MgZnO2 (Pmc21) with Mo on 6.25% of the Mg sites (1.3×10²¹ cm⁻³), ordered alloy, periodic array of neutral dopants, at the undoped r2SCAN lattice, site symmetry 1, no spin-orbit coupling
functional: HSE06 on r2SCAN geometries
remark: not checked against measurements; another form is close in energy, and other methods may prefer it
calculated centroid of the lowest majority-spin Mo-d-derived gap state relative to E_VBM: 1.87 eV
calculated bottom of the lowest majority-spin Mo d level in the gap (above the valence band edge): 1.78 eV
calculated top of the lowest in-gap Mo d level in the majority-spin channel, above the VBM: 1.96 eV
filling of the lowest in-gap Mo d level (majority spin): 100 %
share on Mo of the lowest majority-spin Mo d level in the gap: 75 %